First-principles data

r2SCAN+rVV10//rev-vdW-DF2 predicts that the reaction CHCHCHC* → CHCHC* + CH* on Al/Cu-terminated θ-CuAl2(101) (remark: the same calculation in rev-vdW-DF2 missed its lab check) has an activation energy from the adsorbed reactant of 1.63 eV.

optB88-vdW//rev-vdW-DF2 gives the surface reaction HCOOH_ads → COOH_ads + H_ads on Mo(321) with 7.2 × 10¹⁴ cm⁻² of preadsorbed Cl (1.11 nm² cell) (remark: the same calculation in rev-vdW-DF2 missed its lab check on clean surfaces' barriers; the layer rearranges into a higher form than its reference, and a lower one may exist; the barrier may be too high, as the path starts above the reactants' lowest state) an activation energy from the adsorbed reactant of 0.62 eV.

optB88-vdW//rev-vdW-DF2 predicts that the surface reaction BH2N(C(CH3)(NCH3))(CH3)(ads) → BHN(C(CH3)(NCH3))(CH3)(ads) + H(ads) on Ru(0001) (remark: the same calculation in rev-vdW-DF2 missed its lab check; a lower, chelated state may have been missed) has an activation energy from the adsorbed reactant of 0.18 eV.

RPBE//rev-vdW-DF2 gives dissociation of adsorbed SiCl4 into SiCl3* and Cl* on Si-terminated CoSi2(111) bearing 6.3 CH2CHCH2 per nm² (1.12 nm² cell) (remark: the surface itself rearranges; the barrier may be too high, as the path starts above the reactants' lowest state; the layer rearranges into a higher form than its reference, and a lower one may exist; the search may have missed a lower arrangement of the layer; the barrier may be too low, as DFT didn't follow the whole path; the reactant is unbound in this method, so this means little) an activation energy from the adsorbed reactant of 3.12 eV.